Computed values

| formula | symmetry | functional | lattice constant a [Å] | lattice constant b [Å] | lattice constant c [Å] | density [g/cm³] | mean distance to the nearest neighbour [Å] | mean distance from Al to its 6 nearest neighbours [Å] |
|---|---|---|---|---|---|---|---|---|
| YSc2AlN4 | C2/m | DFT (PBE) | 10.61 | 3.198 | 5.589 | 4.647 | 2.206 | 2.209 |